DFT results

Task: estimate the ωB97M-V//r2SCAN+rVV10 result for the reaction O-[C4H12NSi]* + AlMe2(OiPr) → O-AlMe(OiPr)* + [C4H12NSi]Me (AlMe2(OiPr) = isopropoxodimethylaluminium) at a full inhibitor layer of bis(dimethylamino)dimethylsilane (bound by SiMe2(NMe2)2 + H* → SiC4H12N* + C2H7N; 2.1 per nm²) on amorphous SiO2 with 4.1 OH per nm² (1.45 nm² cell) (remark: not checked against measurements; one patch of a glass that a learned potential made; the slab has a lower form).
Answer: ETS − E(separated reactants) 0.56 eV, Ea from the adsorbed state 2.03 eV, reaction energy from the separated reactants to the adsorbed products -1.59 eV and E(separated products) − E(separated reactants) -0.24 eV

Q: What does rev-vdW-DF2//r2SCAN+rVV10 give for the reaction N-[C3H7Cl2Si]* + HfCl4 → N-HfCl3* + [C3H7Cl2Si]Cl at a full inhibitor layer of trichloro(propyl)silane (bound by Si(nPr)Cl3 + H* → SiC3H7Cl2* + HCl; 2.6 per nm²), less one molecule per cell, on a-Si3N4 surface bearing 4.3 NH2 groups and 4.3 NH groups per nm² (supercell area of 1.16 nm²) (remark: not checked against measurements; an unconfirmed saddle; its edge-sharing tetrahedra may be unusually reactive; one patch of a glass that a learned potential made; the slab has a lower form)?
A: The ETS − E(separated reactants) is 1.11 eV and the Ea from the adsorbed state is 1.54 eV.

Q: What does rev-vdW-DF2//r2SCAN+rVV10 give for the reaction [C5H6O2]H* + HfCp(NMe2)3 → [C5H6O2]Hf(C5H5)(NMe2)2* + HNMe2 (HfCp(NMe2)3 = (cyclopentadienyl)tris(dimethylamido)hafnium) at a full inhibitor layer of acetylacetone (enol) (bound by Hacac → C5H7O2* + ½ H2; 2.5 per nm²) on Ru(0001) (clean surface) (supercell area of 1.57 nm²) (remark: not checked against measurements)?
A: The ETS − E(separated reactants) is -0.03 eV, the Ea from the adsorbed state is 0.84 eV, the reaction energy from the separated reactants to the adsorbed products is -0.71 eV and the E(separated products) − E(separated reactants) is -0.37 eV.

Q: What does rev-vdW-DF2//r2SCAN+rVV10 give for the reaction [C4H9S]* + TaCl5 → Cl* + [C4H9S]TaCl4 at a full inhibitor layer of butanethiol (bound by BuSH → C4H9S* + ½ H2; 6.1 per nm²), less one molecule per cell, on Cu(111) (clean surface) (supercell area of 1.48 nm²) (remark: not checked against measurements; from a constrained structure, not a true saddle; the top may be a constrained point on the way into the layer)?
A: The ETS − E(separated reactants) is 0.53 eV.

Task: estimate the ωB97M-V//r2SCAN+rVV10 result for the reaction MoOF4 → MoOF3* + F* (with one of the surface's OH pulled off it and onto the Mo) on amorphous Al2O3 film surface with an areal OH density of 7.2/nm² (supercell area of 1.11 nm²) (remark: r2SCAN+rVV10 missed its lab check on barriers; one patch of a glass that a learned potential made; the slab has a lower form).
Answer: ETS − E(separated reactants) -0.49 eV

Q: What does r2SCAN+rVV10 give for the reaction [C4H4N]* + HfCp(NMe2)3 → NMe2* + [C4H4N]Hf(C5H5)(NMe2)2 (HfCp(NMe2)3 = (cyclopentadienyl)tris(dimethylamido)hafnium) at a full inhibitor layer of pyrrole (bound by pyrrole + OH* → C4H4N* + H2O; 3.3 per nm²) on amorphous HfO2 film surface with an areal OH density of 6.7/nm² (supercell area of 1.19 nm²) (remark: not checked against measurements; an unconfirmed saddle; one patch of a glass that a learned potential made)?
A: The ETS − E(separated reactants) is 0.29 eV and the Ea from the adsorbed state is 1.31 eV.

Q: What does optB88-vdW//r2SCAN+rVV10 give for the reaction [C2H6N]* + Ru(PhEt)(Et-chd) → [C2H6N]Ru(PhEt)* + Et-chd (Ru(PhEt)(Et-chd) = (1-ethyl-1,4-cyclohexadiene)(ethylbenzene)ruthenium) at a full inhibitor layer of bis(dimethylamino)dimethylsilane (bound by SiMe2(NMe2)2 → SiC4H12N* + C2H6N*; 1.1 per nm²) on bare TiN(100) (1.78 nm² cell) (remark: not checked against measurements; from a constrained structure, not a true saddle)?
A: The ETS − E(separated reactants) is 2.07 eV.

Q: What does optB88-vdW//r2SCAN+rVV10 give for the reaction HfCp(NMe2)3 → Hf(C5H5)(NMe2)2* + NMe2* (HfCp(NMe2)3 = (cyclopentadienyl)tris(dimethylamido)hafnium) at a full inhibitor layer of pyridine (bound by pyridine → C5H4N* + ½ H2; 4.7 per nm²) on W(110) (clean surface) (supercell area of 1.48 nm²) (remark: not checked against measurements; from a constrained structure, not a true saddle)?
A: The ETS − E(separated reactants) is 5.03 eV, the Ea from the adsorbed state is 5.91 eV and the ΔETS = ETS(with inhibitor) − ETS(without inhibitor), best site on each surface is 7.26 eV.